{"formula": "a-N40O20Si40", "case": "point defect P(O), site-to-site average", "xc": "DFT-HSE06", "remark": "this method failed its lab check in oxides; a learned potential made the glass", "effective correlation energy U_eff at q = 0 [eV]": 0.41}
{"formula": "amorphous Mg45Fe36Zr19", "xc": "DFT-r2SCAN", "remark": "a learned potential made the glass; the alloy has partly unmixed", "harmonic specific heat at 500 K [J/g·K]": 0.503, "harmonic specific heat at 600 K [J/g·K]": 0.507}